[r²SCAN] KLuS2 [R-3m]: bulk modulus K = 50 GPa